Simulation summary

| crystal | space group | case | method | remark | result |
|---|---|---|---|---|---|
| BiSb3Si6S18 | P3, #143 | - | HSE06 | doubtful: the cell and its end members may not have kept one structure | mixing enthalpy with respect to P63/m Bi2Si3S9 and P63/m Sb2Si3S9 1.075 meV per atom |
| Ba3V2O3S4 | P63, #173 | - | HISS | - | largest single-site spin moment (m_max) 1.859 μB |
| Ni3Bi2Te2 | C2/m | (001) surface, 11.5 Å film | r2SCAN | - | specific surface energy 0.36 J m-2 |
| Mo5Ge3 | C2/c, #15 | Re_{Mo} (6-fold site), 1/20 substitution | r2SCAN | - | unit-cell parameter a 11.01 angstrom; lattice constant b 9.835 angstrom; unit cell dimension c 4.964 angstrom; ⟨d⟩ from the doped site to its 6 NNs 2.587 angstrom; relative change in mean atomic volume -0.159 % |
| Rb2PdCl3I | Amm2 | neutral Rb interstitial, 28-atom cell, from the pure elements | HSE06 | doubtful: it includes the strain energy of another functional's geometry | formation energy E_f -1.15 eV |
| Zr4C3P | R-3m, #166 | - | MACE-MPA-0 (machine-learned potential) | - | shear modulus (VRH average) 126.8 GPa; Young's modulus (Voigt–Reuss–Hill average) 314.6 GPa; C11 377.5 GPa; C12 112.0 GPa; C13 130.2 GPa; C33 320.2 GPa |
| strontium hexafluorogermanate (SrGeF6) | R-3m, #166 | - | r2SCAN+rVV10 | - | calculated lowest direct bandgap 6.681 eV |
| ScNiNO | Pmmm, #47 | O_{i}^×, pure-element reservoirs, 32-atom supercell | PBEsol | - | formation energy E_f 0.34 eV |